First-principles data

Within transition-state theory on optB88-vdW//r2SCAN+rVV10, the reaction O-H* + Hf(NMe2)4 → O-Hf(NMe2)3* + HNMe2 (Hf(NMe2)4 = tetrakis(dimethylamido)hafnium) at a full inhibitor layer of butyltrihydroxysilane (bound by Si(nBu)(OH)3 + H* → SiC4H11O2* + H2O; 2.8 per nm²), less one molecule per cell, on a-SiO$_{2}$ (4.1 OH/nm²) (cell footprint 1.45 nm², gas pressure set to 10 Pa) (remark: not checked against measurements; one patch of a glass that a learned potential made; the slab has a lower form; with estimated vibrations) is found to have an Arrhenius activation energy for desorption of the gaseous product at 250 °C of 0.74 eV and a lg(k$_{des}$/s⁻¹) for gaseous product desorption, T = 250 °C of 9.7.